Calculated properties

optB88-vdW//r2SCAN+rVV10 run on a-HfO₂ (6.7 OH/nm²), reaction OctPO3H2 → C8H18O3P* + H* (by O-H scission; OctPO3H2 = octylphosphonic acid), 2.39 nm² periodic slab model (remark: not checked against measurements; one patch of a glass that a learned potential made) finished: reaction energy (from the separated reactants to the adsorbed products) = -2.89 eV
optB88-vdW//r2SCAN+rVV10 run on bare (100) face of TiN, reaction Ru(tmm)(CO)3 → Ru(tmm)(CO)2* + CO* (Ru(tmm)(CO)3 = tricarbonyl(trimethylenemethane)ruthenium) at a full inhibitor layer of 2,2,6,6-tetramethyl-3,5-heptanedione (enol) (bound by Hthd → C11H19O2* + ½ H2; 1.7 per nm²), 1.78 nm² periodic slab model (remark: not checked against measurements) finished: reaction energy (from the separated reactants to the adsorbed products) = -0.03 eV